DFT results

1. Bi1 La4 Te3 (Cmmm, #65): r2SCAN+rVV10 La 5d partial density of states at the Fermi level per eV per La atom 0.78, La 4f partial density of states at the Fermi level per eV per La atom 0.18, Bi 6s partial density of states at the Fermi level per eV per Bi atom 0.002, Bi 6p partial density of states at the Fermi level per eV per Bi atom 0.11, Te 5s partial density of states at the Fermi level per eV per Te atom 0.004, Te 5p partial density of states at the Fermi level per eV per Te atom 0.060
2. Ca4 Mn1 O5 (I4/m, #87): r2SCAN+U E_hull 16 meV per atom, D_calc 3.72 g/cm3